Simulation summary

Within GGA-PBEsol, the (100) surface of ErFe2Si2 (I4/mmm) (5.8 Å film) is found to have a near-Fermi-level density of states (DOS, window half-width ≈ 0.2 eV) of 2.297 states/eV per atom, a spin polarisation near the Fermi level of -69.94 % and a max. atomic spin moment ms of 2.591 μB.
The (001) surface of SrNi4P2 (P42/mnm) (5.2 Å film) was studied in r²SCAN+rVV10 (remark: doubtful), where its near-Fermi-level density of states (DOS, window half-width ≈ 0.2 eV) equals 0.736 states/eV per atom.